Computed values

compound	symmetry	functional	remark	result
Mn$_{3}$NiLa$_{4}$O$_{12}$	No. 2	r2SCAN+U	-	maximum on-site magnetic moment 3.83 Bohr magnetons; magnetic polarization J 0.64 T; magnetic energy difference ΔE = E$_{other}$ − E$_{FM}$ (lowest-energy other order) 19 meV per magnetic atom
IrAl$_{2}$O$_{5}$	No. 164	r²SCAN	the magnetic order is undecided	maximum on-site magnetic moment 0.50 Bohr magnetons; magnetic polarization J 0.00 T; Fermi-level spin polarization magnitude 0.00 %; magnetic energy difference ΔE = E$_{other}$ − E$_{FM}$ (lowest-energy other order) 0.0 meV per magnetic atom
VO$_{2}$	No. 60	r2SCAN+U	-	maximum on-site magnetic moment 0.88 Bohr magnetons; magnetic polarization J 0.40 T; Fermi-level spin polarization magnitude 100 %; magnetic energy difference ΔE = E$_{other}$ − E$_{FM}$ (lowest-energy other order) 17.5 meV per magnetic atom
FeNa$_{3}$F$_{6}$	No. 14	r²SCAN	the magnetic order is undecided	maximum on-site magnetic moment 4.03 Bohr magnetons; magnetic polarization J 0.00 T; magnetic energy difference ΔE = E$_{other}$ − E$_{FM}$ (lowest-energy other order) 0.0 meV per magnetic atom
RuZnY$_{2}$O$_{6}$	No. 57	r²SCAN	the magnetic order is undecided	maximum on-site magnetic moment 1.17 Bohr magnetons; magnetic polarization J 0.00 T; magnetic energy difference ΔE = E$_{other}$ − E$_{FM}$ (lowest-energy other order) 0.0 meV per magnetic atom
CoTl$_{2}$F$_{6}$	No. 216	r²SCAN	-	maximum on-site magnetic moment 2.57 Bohr magnetons; magnetic polarization J 0.00 T; magnetic energy difference ΔE = E$_{other}$ − E$_{FM}$ (lowest-energy other order) -16 meV per magnetic atom
FeAlSb	F-43m	r2SCAN+rVV10	-	maximum on-site magnetic moment 2.13 Bohr magnetons; magnetic polarization J 0.00 T; Fermi-level spin polarization magnitude 0.00 %; magnetic energy difference ΔE = E$_{other}$ − E$_{FM}$ (lowest-energy other order) -50 meV per magnetic atom
Mg$_{2}$Y$_{2}$BaC$_{3}$	No. 123	r²SCAN	the magnetic order is undecided	maximum on-site magnetic moment 0.21 Bohr magnetons; magnetic polarization J 0.01 T; Fermi-level spin polarization magnitude 1 %; magnetic energy difference ΔE = E$_{other}$ − E$_{FM}$ (lowest-energy other order) 0.0 meV per magnetic atom
Zn7Fe2O10	R3m	r2SCAN+U	-	maximum on-site magnetic moment 4.05 Bohr magnetons; magnetic energy difference ΔE = E$_{other}$ − E$_{FM}$ (lowest-energy other order) -140 meV per magnetic atom
ScFeSe$_{3}$	No. 187	r2SCAN+rVV10	-	maximum on-site magnetic moment 3.21 Bohr magnetons; magnetic polarization J 0.00 T; Fermi-level spin polarization magnitude 0.00 %; magnetic energy difference ΔE = E$_{other}$ − E$_{FM}$ (lowest-energy other order) -251 meV per magnetic atom
RuLaF$_{7}$	No. 65	r2SCAN+rVV10	the magnetic order is undecided	maximum on-site magnetic moment 1.15 Bohr magnetons; magnetic polarization J 0.00 T; Fermi-level spin polarization magnitude 0.00 %; magnetic energy difference ΔE = E$_{other}$ − E$_{FM}$ (lowest-energy other order) -1 meV per magnetic atom
Rh$_{2}$RbF$_{6}$	No. 227	GGA-PBEsol	-	maximum on-site magnetic moment 0.35 Bohr magnetons; magnetic polarization J 0.08 T; Fermi-level spin polarization magnitude 99 %; magnetic energy difference ΔE = E$_{other}$ − E$_{FM}$ (lowest-energy other order) 12 meV per magnetic atom
MnRhO$_{5}$Se	No. 14	HSE06+D3	-	maximum on-site magnetic moment 3.36 Bohr magnetons; magnetic polarization J 0.52 T
AlMnNaO$_{3}$	No. 160	r2SCAN+U	-	maximum on-site magnetic moment 3.80 Bohr magnetons; magnetic polarization J 0.00 T; magnetic energy difference ΔE = E$_{other}$ − E$_{FM}$ (lowest-energy other order) -299 meV per magnetic atom
FeCoSr$_{4}$N$_{4}$	No. 38	r²SCAN	-	maximum on-site magnetic moment 2.42 Bohr magnetons; magnetic polarization J 0.00 T
CoBa$_{2}$As$_{2}$	No. 72	r²SCAN	-	maximum on-site magnetic moment 2.07 Bohr magnetons; magnetic polarization J 0.00 T; magnetic energy difference ΔE = E$_{other}$ − E$_{FM}$ (lowest-energy other order) -55 meV per magnetic atom